First-principles data

Calculations on gaseous RhCl (name: rhodium monochloride) with binary-encounter-Bethe (BEB) theory on G0W0 levels//ωB97X-D3(BJ) (remark: not checked against measurements) yield a total electron-impact ionization cross section at 10 eV of 0.190 Å², a total electron-impact ionization cross section at 12 eV of 1.04 Å², a total electron-impact ionization cross section at 15 eV of 2.84 Å², a total electron-impact ionization cross section at 20 eV of 5.24 Å², a total electron-impact ionization cross section at 30 eV of 8.13 Å² and a total electron-impact ionization cross section at 50 eV of 10.2 Å².
With binary-encounter-Bethe (BEB) theory on G0W0 levels//ωB97X-D3(BJ), we obtain for gaseous SnEt3Cl (name: chlorotriethyltin) (remark: not checked against measurements) a total electron-impact ionization cross section at 10 eV of 0.0836 Å², a total electron-impact ionization cross section at 12 eV of 0.974 Å², a total electron-impact ionization cross section at 15 eV of 3.91 Å², a total electron-impact ionization cross section at 20 eV of 10.2 Å², a total electron-impact ionization cross section at 30 eV of 18.8 Å² and a total electron-impact ionization cross section at 50 eV of 25.2 Å².
Calculations on gaseous RuH2(CO)3 (name: tricarbonyldihydridoruthenium) with binary-encounter-Bethe (BEB) theory on G0W0 levels//ωB97X-D3(BJ) (remark: not checked against measurements) yield a total electron-impact ionization cross section at 10 eV of 0.114 Å², a total electron-impact ionization cross section at 12 eV of 0.863 Å², a total electron-impact ionization cross section at 15 eV of 2.26 Å², a total electron-impact ionization cross section at 20 eV of 5.22 Å², a total electron-impact ionization cross section at 30 eV of 10.1 Å² and a total electron-impact ionization cross section at 50 eV of 14.3 Å².
With binary-encounter-Bethe (BEB) theory on G0W0 levels//ωB97X-D3(BJ), we obtain for gaseous VCl2 (name: vanadium dichloride) (remark: not checked against measurements) a total electron-impact ionization cross section at 10 eV of 0.0111 Å², a total electron-impact ionization cross section at 12 eV of 0.180 Å², a total electron-impact ionization cross section at 15 eV of 1.84 Å², a total electron-impact ionization cross section at 20 eV of 4.47 Å², a total electron-impact ionization cross section at 30 eV of 7.72 Å² and a total electron-impact ionization cross section at 50 eV of 10.2 Å².